Simulation summary

| Compound | Symmetry | Theory | Shear modulus [GPa] | Young's modulus [GPa] | Poisson ratio | Density [g/cm³] | Hydrostatic bulk modulus [GPa] | Universal anisotropy index |
|---|---|---|---|---|---|---|---|---|
| triclinic Mo$_4$Nd$_2$O$_{15}$ | P$\bar{1}$, no. 2 | r2SCAN | 18.1 | 48.4 | 0.34 | 4.67 | 39.0 | 4.6 |